hexagonal BN, antisite nitrogen on the boron sublattice next to antisite boron on the nitrogen sublattice, at the measured lattice, charge +1, spin 1/2, about Cs symmetry, nucleus: B with 3 N at 1.44 to 1.54 Å, 1.54 Å from the atom with the most spin | PBEsol on HSE06 geometries | isotropic ¹¹B hyperfine coupling a: -8.03 MHz | axial ¹¹B hyperfine coupling b (A∥ = a + 2b): 1.28 MHz | quadrupole coupling eQVzz/h of ¹¹B: 2.94 MHz | net spin on the atom (in its Voronoi cell): 0.006 electrons